DFT results

Crystal; Space group; Method; Result
ordered Ba0.5Sr1.5Zn; No. 99; SCAN; electronic DOS in a window of about ±0.2 eV centered on the Fermi energy 0.828 states/eV per atom
GaAlSb2; Pmn21; PBEsol+D3(BJ); harmonic average of the effective mass of holes over crystal directions 0.145 m_e